formula, symmetry, system, functional, result
Nb6Ga2C, P4/mmm, -, DFT-HSE06, DOS within ~0.2 eV of EF 0.435 states/eV per atom
anti-CdI2-type Ti2O, P-3m1, -1% uniaxial strain along [1-100], r²SCAN+D3(BJ)-ATM, DOS within ~0.2 eV of EF 0.323 states/eV per atom; average Fermi velocity 4.231 10⁵ m/s; energy relative to the unstrained structure 1.162 meV/atom; uniaxial stress σ (positive in tension) -3.025 GPa